Simulation summary

| crystal | space group | functional | mean electron mass [electron masses] |
|---|---|---|---|
| Na2Y3AgSe6 | C2/m | r²SCAN+rVV10 | 0.60 |
| monoclinic RbC₄N₅ | #14 | r2SCAN | 8.40 |
| monoclinic Ba₂NbF₈ | #8 | r2SCAN | 24.00 |
| monoclinic Sr₃PoO₆ | #14 | r2SCAN | 0.87 |
| tavorite Li₂FeV(PO₄)₂F₂ | - | r²SCAN+U | 44.00 |
| orthorhombic RbBaZnF₆ | #74 | r2SCAN | 30.00 |
| triclinic C₂₂H₂₈I₄N₄O₂PtS₂ | #2 | r²SCAN+rVV10 | 1.00 |
| monoclinic SrSiN₂ | #14 | r2SCAN | 0.46 |
| Rb2VCl5F | I4mm | r²SCAN+U+rVV10 | 6.20 |
| tetragonal Ba₃Sn₂O₇ | #139 | r2SCAN | 0.39 |
| In2SiF6 | P63mc | r2SCAN | 1.30 |
| C34H20CaO8 | P-1 | r²SCAN+rVV10 | 11.00 |
| trigonal BiGaSeO₆ | #163 | r2SCAN | 0.53 |
| SrMn3(PO4)3 | Imma | r²SCAN+U | 1.30 |
| C6H8KNO4 | C2/c | r²SCAN+rVV10 | 14.00 |
| hexagonal Po₂Se | #186 | r²SCAN+rVV10 | 0.11 |
| triclinic RbAg₂FeF₈ | #2 | r²SCAN+U | 3.20 |
| rhombohedral Li₃VO₄·6H₂O | #146 | r2SCAN | 19.00 |
| rhombohedral CaSnN₂ | #166 | r2SCAN | 0.21 |
| Tm2SiI2 | R-3m | r²SCAN+rVV10 | 0.32 |
| CsCaYCl6 | P312 | r²SCAN+rVV10 | 5.70 |
| monoclinic C₁₄H₁₆B₂F₄N₄ | #14 | r²SCAN+rVV10 | 2.60 |
| RbNaMoS4 | P21/m | r²SCAN+rVV10 | 1.10 |
| monoclinic LiCrGeTe₃ | #11 | r²SCAN+rVV10 | 0.95 |
| triclinic KFe₂Al₃Si₂O₁₀(OH)₂ | #1 | r²SCAN+U | 0.83 |
| triclinic Sr₄Zr₃TiO₁₂ | #2 | r2SCAN | 0.89 |
| cubic Ba₂BiFeO₆ | #225 | r²SCAN+U | 0.25 |
| orthorhombic CsZnMnF₆ | #74 | r²SCAN+U | 7.20 |
| tetragonal Sr₃CaCl₄F₄ | #99 | r2SCAN | 0.59 |
| orthorhombic Ag₈GeS₆ | #31 | r2SCAN | 0.15 |
| Sm3NbO4S3 | Pna21 | r2SCAN | 13.00 |
| orthorhombic lithium orthothioborate | #62 | r2SCAN | 1.70 |